Calculated properties

With DFT (r2SCAN), we obtain for Se on the O site (Se(O)) in baddeleyite (ZrO2) (on the O site with 4 Zr neighbours at a mean 2.21 Å, net spin 0 μB at charge +6 and 1 μB at charge +5, in a metastable form at charge +6) (remark: it has rearranged away from the named sites; one charge is never the lowest (negative U); an unsure charge correction; other motions may carry the capture; the carrier changes its orbital on the way; one vibration describes it poorly; from an extrapolated curve; such barriers missed their lab check, and real ones can be far lower) an E_b (Marcus), electron capture, q = +6 of 0.37 eV.
Calculations on Ta on Hf's site in HfZrO4 in Pc (net spin 2 μB at charge -1 and 1 μB at charge -2) with DFT (r2SCAN) (remark: one charge is never the lowest (negative U); the host also self-traps holes; from an extrapolated curve; such barriers missed their lab check, and real ones can be far lower) yield a hole capture barrier from Marcus theory (initial charge state -2) of 1.54 eV.
Calculations on Ca on Ga's site next to a vacancy of Ga in beta-Ga2O3 in C2/m (on the Ga site with 4 O neighbours at a mean 1.84 Å and the Ga site with 6 O neighbours at a mean 2.00 Å, net spin 0 μB at charge -2 and 1 μB at charge -3, in a metastable form at charge -2) with DD-r2SCAN (remark: one charge is never the lowest (negative U); may be a broken-symmetry spin state; the pair isn't bound at some charges; an unsure charge correction; the carrier's state changes on the way, so the curve is extrapolated; such barriers missed their lab check, and real ones can be far lower) yield an E_b (Marcus), electron capture, q = -2 of 0.50 eV.
Calculations on Sn on Hf's site next to interstitial H in monoclinic HfO2 in P21/c (net spin 1 μB at charge 0 and 0 μB at charge -1, in a metastable form at charge -1) with HISS (remark: one charge is never the lowest (negative U); the host also self-traps holes; such barriers missed their lab check, and real ones can be far lower) yield a hole capture barrier from Marcus theory (initial charge state -1) of 2.28 eV.